A Zn atom (bonded to 4 O; 3.77 Å from the defect) at interstitial H (charge -1; as H on metal; nearest metals Zn at 1.7 Å, Zn at 1.7 Å, Zn at 2.1 Å, Zn at 2.6 Å and In at 3.1 Å) in non-crystalline In-Zn oxide of metal composition In:Zn = 1:5 was studied in r²SCAN (remark: not checked against measurements; a learned potential made the glass; usually not the lowest form at this charge; without the cell's charged background, about 0.2 eV higher per unit of positive charge; with the core hole its sign may differ), where its initial-state Zn 1s binding-energy shift (relative to its element's mean in the defect-free film) equals -0.16 eV and its initial-state Zn 1s binding-energy shift (relative to the same atom without the defect) equals -0.37 eV.
Within r²SCAN, a Zn atom (bonded to 4 O; 3.92 Å from the defect) at an O vacancy (charge 0; the missing O was bonded to 2 In and 1 Zn; nearest metals Zn at 1.6 Å, In at 1.7 Å, In at 1.8 Å, In at 3.3 Å and Zn at 3.6 Å) in non-crystalline In-Zn oxide of metal composition In:Zn = 1:2 (remark: not checked against measurements; a learned potential made the glass; with the core hole its sign may differ) is found to have an initial-state Zn 1s binding-energy shift (relative to its element's mean in the defect-free film) of 0.20 eV and an initial-state Zn 1s binding-energy shift (relative to the same atom without the defect) of 0.07 eV.
A Zn atom (bonded to 3 O; 3.43 Å from the defect) at an O vacancy holding one H (charge +1; as H on metal; the missing O was bonded to 1 Ga and 2 Zn; nearest metals Ga at 1.8 Å, Zn at 1.9 Å, Zn at 2.1 Å, Zn at 2.9 Å and Ga at 3.3 Å) in non-crystalline In–Ga–Zn oxide with [In]:[Ga]:[Zn] = 2:1:3 was studied in r²SCAN (remark: not checked against measurements; a learned potential made the glass; without the cell's charged background, about 0.2 eV higher per unit of positive charge; with the core hole its sign may differ), where its initial-state Zn 1s binding-energy shift (relative to its element's mean in the defect-free film) equals 0.57 eV and its initial-state Zn 1s binding-energy shift (relative to the same atom without the defect) equals 0.05 eV.
A Zn atom (neighbours O at 2.01, 2.02 and 2.06 Å; H at 1.69 Å; nearest metal Zn at 2.88 Å; 1.69 Å from the defect) at an O vacancy holding one H (charge +1; as H on metal; the missing O was bonded to 1 Ga and 3 Zn; nearest metals Zn at 1.8 Å, Zn at 1.8 Å, Zn at 2.7 Å, Zn at 2.9 Å and Ga at 2.9 Å) in non-crystalline In–Ga–Zn oxide with [In]:[Ga]:[Zn] = 1:3:6 was studied in r²SCAN (remark: not checked against measurements; a learned potential made the glass; includes a lasting rearrangement of the glass; without the cell's charged background, about 0.2 eV higher per unit of positive charge; with the core hole its sign may differ), where its initial-state Zn 1s binding-energy shift (relative to its element's mean in the defect-free film) equals 0.65 eV and its initial-state Zn 1s binding-energy shift (relative to the same atom without the defect) equals 0.54 eV.
A Zn atom (bonded to 4 O; 3.45 Å from the defect) at interstitial H (charge +1; as a hydroxyl; nearest metals Zn at 2.4 Å, Zn at 2.5 Å, Zn at 2.6 Å, Zn at 2.8 Å and Zn at 2.8 Å) in non-crystalline Ga-Zn oxide of metal composition Ga:Zn = 1:5 was studied in r²SCAN (remark: not checked against measurements; a learned potential made the glass; without the cell's charged background, about 0.2 eV higher per unit of positive charge; with the core hole its sign may differ), where its initial-state Zn 1s binding-energy shift (relative to its element's mean in the defect-free film) equals 0.35 eV and its initial-state Zn 1s binding-energy shift (relative to the same atom without the defect) equals 0.16 eV.
A Zn atom (bonded to 5 O; 3.04 Å from the defect) at interstitial H (charge -1; as a hydroxyl; nearest metals Zn at 2.5 Å, Ga at 2.5 Å, Zn at 2.6 Å, Zn at 2.7 Å and Zn at 3.0 Å) in non-crystalline Ga-Zn oxide of metal composition Ga:Zn = 1:2 was studied in r²SCAN (remark: not checked against measurements; a learned potential made the glass; metals trap two of the electrons, and in HSE06 such forms are almost never as stable as charge +1; includes a lasting rearrangement of the glass; without the cell's charged background, about 0.2 eV higher per unit of positive charge; with the core hole its sign may differ), where its initial-state Zn 1s binding-energy shift (relative to its element's mean in the defect-free film) equals 0.46 eV and its initial-state Zn 1s binding-energy shift (relative to the same atom without the defect) equals 0.38 eV.
Within r²SCAN, a Zn atom (bonded to 4 O; 3.95 Å from the defect) at interstitial H (charge +1; as a hydroxyl; nearest metals Zn at 2.3 Å, Zn at 2.4 Å, In at 2.6 Å, In at 2.8 Å and In at 2.9 Å) in non-crystalline In-Zn oxide of metal composition In:Zn = 1:3 (remark: not checked against measurements; a learned potential made the glass; without the cell's charged background, about 0.2 eV higher per unit of positive charge; with the core hole its sign may differ) is found to have an initial-state Zn 1s binding-energy shift (relative to its element's mean in the defect-free film) of -0.15 eV and an initial-state Zn 1s binding-energy shift (relative to the same atom without the defect) of -0.03 eV.